DFT results

Within r2SCAN, triclinic NaLa2TaS2O4 (P1) is found to have an ε(0) of 21. hexagonal Na3Sr3AsSb2 (P-62m) (under 3 GPa pressure) was studied in r2SCAN, where its ε(0) equals 13.